Computed values

Formula; System; Theory; Remark; Average Bader charge per cation in cation layer 1 from each surface, both sides averaged [e]; Average Bader charge per cation in cation layer 2 from each surface, both sides averaged [e]; Average Bader charge per cation in cation layer 3 from each surface, both sides averaged [e]
substrate-free HfO2 film 6 cation layers thick, cut parallel to the (100) plane of the non-polar Pbcn crystal; indexed using lattice parameters 4.9, 5.7 and 5.2 Å, applied biaxial strain of -1.5%, nothing adsorbed; r2SCAN+rVV10; not checked against measurements; 2.55; 2.66; 2.67